Task: estimate the TASK result for a missing C atom near the interface of SiO₂ on the polar faces of 4H-SiC (0.6 Å into the 4H-SiC from interface 2, the C face, (000-1), of 4H-SiC against SiO2, at a site bonded to 4 Si) (remark: one site in one model; the defect moves or rebonds away from this site; the same calculation in HSE06 missed its lab check).
Answer: E(+2/+1) − EV in terms of the 4H-SiC valence band edge 1.15 eV and E(+1/0) − EV in terms of the 4H-SiC valence band edge 1.64 eV